First-principles data

Q: What does LAK on r²SCAN geometries give for a Ga atom (neighbours O at 1.84, 1.84, 1.86 and 1.90 Å; nearest metal Ga at 3.16 Å; 4.13 Å from the defect) at an O vacancy (charge +1; the missing O was bonded to 4 Ga; nearest metals Ga at 1.7 Å, Ga at 2.1 Å, Ga at 2.2 Å, Ga at 2.3 Å and Ga at 3.3 Å) in amorphous Ga2O3 (remark: a learned potential made the glass; this form is never the stable one in HSE06)?
A: The local s spin magnetization inside the PAW sphere is 0.005 electrons, the atomic p spin population (PAW sphere) is 0.005 electrons and the d contribution to the atomic spin moment inside the PAW sphere is 0.001 electrons.

Q: What does GGA-PBEsol give for C15 Al2Ca (remark: not checked against measurements)?
A: The squared free-carrier (Drude) plasma energy is 34.5 eV².

Task: estimate the GGA-PBEsol result for wz-GaN with a cation-site Y concentration of 8.33% (σ = 0, single SQS configuration, Ga44Y4N48) (remark: the same calculation in r2SCAN+rVV10 missed its lab check).
Answer: electronic dielectric constant in the basal plane 6.08 and electronic dielectric constant along [0001] 6.24

Q: What does optB88-vdW//rev-vdW-DF2 give for C2H4* dissociation to CH2CH* + H* at the (111) surface of nickel (remark: not checked against measurements)?
A: The reaction energy with each species adsorbed separately is 0.08 eV.

Task: estimate the r²SCAN ΔSCF result for a hydrogen–hydrogen defect pair (H_i–H_i) in Cu2O (copper oxide) (Pn-3m, #224) (charge 0, atom: O with 1 H at 0.98 Å and 2 Cu at 1.81 to 1.90 Å, 1.0 Å from the defect) (remark: such values missed their lab check).
Answer: O 1s binding energy shift with respect to the pristine bulk 0.38 eV, initial-state O 1s binding-energy shift with respect to the pristine crystal -0.11 eV and screening contribution to the O 1s binding-energy shift with respect to the pristine crystal 0.49 eV

Task: estimate the r²SCAN with HSE06 band edges result for bismuth on the gallium site in GaAl7N8 (gallium aluminum nitride) (Cm, #8) (atomically ordered alloy) (remark: spin-orbit coupling matters here, and is left out; an unsure finite-size correction; the host's gap may be too narrow).
Answer: ε(2+/+) − Ev 1.82 eV and Ec − ε(2+/+) 3.41 eV

Q: What does HSE give for arsenic on the germanium site in rutile GeO2 (atoms exchanged with reservoirs of the pure elements) (remark: a lower state may be missing; not checked against measurements)?
A: The defect formation energy E^f for a mid-gap Fermi level is 1.55 eV, the ground-state defect charge for EF − EV = Eg/2 is 1 e and the formation energy (charge +1, Fermi level at VBM) is -0.36 eV.

Q: What does DFT-LDA give for monoclinic (P21/c) HfO2 with Ti on 6.25% of the cation sites (clamped to the polar phase's (001) plane at +3% biaxial strain, in its own lowest orientation, one quasi-random Hf30Ti2O64 cell) (remark: not checked against measurements)?
A: The direction-averaged clamped-strain static permittivity is 18.8, the out-of-plane static dielectric constant at constant strain, long and twofold axes lying in the film plane is 21.3, the direction-averaged optical permittivity is 5.10, the minimum principal value of the static relative permittivity tensor at fixed strain is 15.6, the ε2^S (static, ε1^S ≤ ε2^S ≤ ε3^S, principal values) is 19.3 and the largest principal static εr at constant strain is 21.4.

Task: estimate the scalar-relativistic MP2 result for an isolated system of one neutral lanthanum atom and one neutral mercury atom (spin treatment: unrestricted, state: lowest found) (remark: unlike r2SCAN's).
Answer: 2M_S at R = 0.7 Å 5, 2M_S at R = 0.8 Å 1 and 2M_S at R = 1 Å 3

Task: estimate the HSE06+rVV10 on r²SCAN+rVV10 geometries result for one Ag atom on free-standing pristine monolayer h-BN, at 6% biaxial tension (remark: the same calculation in r2SCAN+rVV10 missed its lab check).
Answer: depth of the deepest binding site below the free-atom energy (positive if bound) 0.20 eV and transition-state energy for penetration relative to the free atom 6.00 eV

Q: What does rev-vdW-DF2 give for the surface dissociation step CH3CCHCCH2* + * → CH2CCHCCH2* + H* on Ni/Si-terminated NiSi(111) (remark: not checked against measurements)?
A: The reaction energy with each species adsorbed separately is -0.06 eV.

Q: What does HSE give for a carbon–fluorine defect pair (C_O–F_O) in HfZrO4 (hafnium zirconium oxide) (Pc, #7) (ordered alloy, lowest-energy configuration for each charge state) (remark: not checked against measurements)?
A: The lowest eigenvalue of the elastic dipole tensor in charge state +1, with the Fermi level at the VBM (positive for lattice expansion) is 4.1 eV, the intermediate principal value of the force dipole tensor (elastic dipole, positive for dilation of the crystal) in the +1 charge state, EF at the valence band top is 10.9 eV and the maximum principal elastic dipole, charge +1, EF − E_VBM = 0 (positive for expansion) is 15.7 eV.

Task: estimate the r²SCAN+rVV10 result for the reaction SiHCl3(g) → SiHCl2* + Cl* (dissociative adsorption; the two halves go to the two atoms of one dimer) at whichever two nearby dimer atoms give the lowest path (bare Ge and bare Ge) on clean Ge(001)-(2×1) surface, εxx = εyy = −3.0% (in-plane supercell area 2.41 nm²).
Answer: r(Si-Ge), bond formed, in the product geometry 2.36 angstrom and r(Cl-Ge), bond formed, in the product geometry 2.20 angstrom

Q: What does BEEF-vdW on rev-vdW-DF2 geometries give for an ordered monolayer of the sulfonic acid C10H5F17O3S (R-SO3H → RSO3* + ½ H2, R = 1H,1H,2H,2H-perfluorodecyl) on clean tungsten (110) surface (remark: this kind of calculation missed its lab check)?
A: The energetically most favorable coverage on a per-molecule basis (out of 2.36, 2.83 and 3.54) is 2.83 molecules/nm².

Q: What does r²SCAN+rVV10 give for a free-standing (111) film of 5 cation layers cut from cubic (fluorite, Fm-3m) CeO2 (with 1 H2O taken up on each face per 51 Å² cell) (remark: not checked against measurements)?
A: The distance between cation planes 1 and 2, counting inward from the surface (average of top and bottom faces) is 3.117 angstrom and the distance between cation planes 2 and 3, counting inward from the surface (average of top and bottom faces) is 3.136 angstrom.

Q: What does r²SCAN give for polar orthorhombic (Pca21) Hf0.5Zr0.5O2 with Y on 6.25% of the cation sites and compensating vacancies on 1.56% of the O sites (unstressed, one Hf15Zr15Y2O63 SQS, uniform polarization inversion, polar → tetragonal → reversed polar) (remark: not checked against measurements)?
A: The ferroelectric switching barrier is 47.6 meV per formula unit, the reaction energy of polarization switching, E_final − E_initial, without dopant rearrangement is 16.3 meV per formula unit and the half the switched polarization along c is 47.1 μC/cm2.

Q: What does r²SCAN give for an In atom (neighbours O at 2.09, 2.17, 2.18, 2.22, 2.23 and 2.30 Å; nearest metal In at 3.22 Å; 7.03 Å from the defect) at an O vacancy holding one H (charge 0; as H on metal; the missing O was bonded to 2 In and 2 Ga; nearest metals Ga at 2.0 Å, In at 2.3 Å, Ga at 2.4 Å, In at 2.4 Å and Ga at 3.4 Å) in amorphous In-Ga mixed oxide with a molar In-to-Ga ratio of 3:1 (remark: a learned potential made the glass; it may ionize in a larger cell; this form is never the stable one in HSE06)?
A: The local s spin magnetization inside the PAW sphere is 0.002 electrons, the atomic p spin population (PAW sphere) is 0.000 electrons and the d contribution to the atomic spin moment inside the PAW sphere is 0.000 electrons.

Task: estimate the rev-vdW-DF2//r²SCAN+rVV10 result for the reaction C2H5* → H* + C2H4(g) (β-hydride elimination; the group's β H atom goes to a surface As atom that is bonded to its site) at two bonded surface atoms (Ga-C2H5 and bare As) on otherwise clean GaAs(110) surface (in-plane supercell area 1.35 nm²) (remark: not checked against measurements).
Answer: energy of reaction to the separated products 1.36 eV, ΔE(ads. products), pre-desorption reaction energy 1.10 eV and desorption energy of the gas-phase product 0.25 eV

Task: estimate the B2GP-PLYP-D3(BJ)//ωB97X-D3(BJ) result for the reaction (SiF3)2O(g) + e⁻ → SiF3OSiF2(g) + F⁻(g) (parent molecule: hexafluorodisiloxane) (remark: not checked against measurements).
Answer: minimum energy thermochemically required for the reaction at 0 K 3.61 eV

Task: estimate the PBE0-D3(BJ) result for gaseous Y(OSiMe3)3.
Answer: dipole moment μ 0.49 D, E_HOMO -7.59 eV, calculated H-L gap 5.88 eV, ZPE correction to the electronic energy 902.3 kJ mol⁻¹, S⦵(298 K) 827 J/(mol K) and harmonic vibrational frequency of the most intense IR band 958 cm⁻¹

Task: estimate the harmonic transition-state theory on r²SCAN+rVV10//rev-vdW-DF2 result for CH2CHCCH* decomposition to CH2CHCC* + H* over Mo/N-terminated β-Mo2N(001) (remark: the same calculation in rev-vdW-DF2 missed its lab check on barriers; the program warned about an electronic state).
Answer: base-10 logarithm of the forward reaction rate constant in s⁻¹ at 200 °C 9.4, base-10 logarithm of the forward reaction rate constant in s⁻¹ at 300 °C 10.0, base-10 logarithm of the forward reaction rate constant in s⁻¹ at 400 °C 10.4, log10 of the site-normalized backward rate constant in s⁻¹ at unit coverages, 300 °C 8.4 and log10 of the reaction probability per gas-surface collision at 300 °C 0.0

Q: What does RPBE ΔSCF on r²SCAN+rVV10 geometries give for a C atom (bonded to 3 H and N; one of 8 alike) of intact adsorbed Zr(NMe2)4 on bare NiAl(110) (coverage 1.08 per nm²) (remark: its lab check passed, but had no case like this)?
A: The C 1s core-level binding energy relative to EF (calibrated against one experimental peak) is 285.33 eV.

Q: What does r²SCAN+rVV10 give for a parallel bilayer of HfS2 on H-MoTe2 midway between AbA BcA and AbA CaB stacking (sites lettered from the bottom, anions in capitals, strained to a common lattice) (remark: not checked against measurements; rough, as the gap is nearly or fully closed)?
A: The energy with respect to AbA BcA stacking is 25.84 meV per unit cell, the spacing of the atomic planes bounding the van der Waals gap is 3.432 angstrom and the potential step ΔV (upper minus lower vacuum) is -109.5 mV.

Task: estimate the TASK on r²SCAN geometries result for F-43m GaAs containing 6.9×10²⁰ cm⁻³ of Te_As defects (3.12% of As sites) (regularly spaced neutral dopants, constrained to the pristine r2SCAN cell, no SO coupling) (remark: not checked against measurements).
Answer: doping-induced valence band edge shift (aligned at the host cores) -0.057 eV, valence-band-edge spectral weight after doping 99 %, Te character at the top of the valence band 2.8 %, shift of the conduction band minimum on doping, referenced to the host atomic cores -0.047 eV, Bloch character retained by the conduction band edge 97 % and Te character of the CBM 0.6 %